Simulation summary

formula; space group; case; functional; ionization energy [eV]
O6Sc3Y (111) surface; Ia-3; -; r2SCAN+rVV10; 6.1
O10Sn4Zr (112) surface; P-1; -; DFT (r2SCAN); 7.7
double perovskite Ba2MoNiO6 (110) surface; -; -; r2SCAN+U+rVV10; 5.7
InAlTe3; Cc; (010) surface; DFT (r2SCAN); 5.2
PtICl; P-1; (100) surface; r2SCAN+rVV10; 6.0
In3S2Se2 (100) surface; C2/m; -; DFT (r2SCAN); 5.4
GaLiS2 (010) surface; Pna21; -; DFT (r2SCAN); 6.6
AlGa3P4 (102) surface; I-42m; -; DFT (r2SCAN); 5.7